We ran scalar-relativistic MP2 on an isolated neutral Pt–Au atom pair (most stable electronic state found, E = 0 for the dissociated atoms) (remark: not checked against measurements; lacks spin-orbit coupling, which matters here) and found that its two-body interaction energy at 1.2 Å separation is 139.5 eV, its two-body interaction energy at 1.3 Å separation is 89.37 eV, its two-body interaction energy at 1.4 Å separation is 56.33 eV, its two-body interaction energy at 1.5 Å separation is 34.93 eV, its two-body interaction energy at 1.6 Å separation is 21.22 eV and its two-body interaction energy at 1.8 Å separation is 6.307 eV.